r2SCAN meta-GGA run on V₂PaSi₂C (space group I4/mmm) finished: largest atomic moment = 1.15 μB, magnetisation = 0.00 T, size of the spin polarisation at Fermi level = 0.00 %, lead of parallel spins over the best other order = -93 meV per magnetic atom